Compound	Space group	System	Method	Remark	Result
NbCoAl	Pnma	(010) surface, 5.8 Å film	PBEsol	-	E_surf 2.37 J/m²
RhBi₄	P4/nbm, #125	(110) slab, 6.6 Å film	LDA	-	average DOS within approximately ±0.2 eV of the Fermi level 0.433 states/eV per atom
Hf₂Ti₃Ge₄	P2₁/c, #14	(010) slab, 10.3 Å film	r²SCAN+SOC	-	average DOS within approximately ±0.2 eV of the Fermi level 0.686 states/eV per atom
WNi4	C2/m	-	PBEsol	-	average DOS within approximately ±0.4 eV of the Fermi level 1.009 states/eV per atom
Ta₂AlC MAX phase	P6₃/mmc, #194	(101̄0) slab, 8.0 Å film	HSE06	-	work function φ 4.28 eV
Cd₄Se₂STe	Cm, #8	-	LAK	doubtful: it includes the strain energy of another functional's geometry	E_mix (ref. Cd₄Se₃Te and Cd₄S₃Te, both Cm) 4.147 meV atom⁻¹
RbLiRuF₆	P312, #149	-	r²SCAN+rVV10	-	computed band gap 0.73 eV
In₄Al₃P₇	R3m, #160	neutral vacant In site (Va_{In}) (site 4 of 4), 42-atom cell, from the pure elements	LDA	doubtful: it includes the strain energy of another functional's geometry	defect formation energy 4.20 eV
Rb₂SrSn₂Se₄	C2/m, #12	(010) slab, 4.2 Å film	PBEsol	-	E_surf 0.28 J/m²
LiRuO₃	P2₁/m, #11	(001) slab, 7.1 Å film	MACE-MPA-0 (machine-learned potential)	-	E_surf 0.61 J/m²
LiBa₂AgP₂	P6̄m2, #187	-	PBEsol	without LO-TO splitting	highest-frequency Γ mode without LO–TO splitting 365 cm^-1
VMoO₅ (vanadyl molybdate)	P4/n, #85	substitutional Ta on the Mo site (Ta_{Mo}), 1 in 4	PBEsol	-	average DOS within approximately ±0.4 eV of the Fermi level 0.256 states/eV per atom; net spin magnetic moment per cell 0.000 μB; largest single-site spin moment (m_max) 0.000 μB
Co₃CuAl₄	P4/mmm, #123	neutral vacant Al site (Va_{Al}) (13-fold site), 32-atom cell, from the pure elements	LAK	doubtful: it includes the strain energy of another functional's geometry	defect formation energy 2.13 eV
AgCuAu₂Sn₂	Cmme, #67	(010) slab, 19.9 Å film	r²SCAN+D3(BJ)+SOC	-	work function φ 4.64 eV
CaPt₄Al₆	P6̄m2, #187	substitutional Hg on the Al site (Hg_{Al}) (5-fold site), 1 in 18	r2SCAN	-	average DOS within approximately ±0.4 eV of the Fermi level 0.330 states/eV per atom
TaNb4Si3	I4/mcm	(100) surface, 10.0 Å film	HSE06	-	work function φ 4.31 eV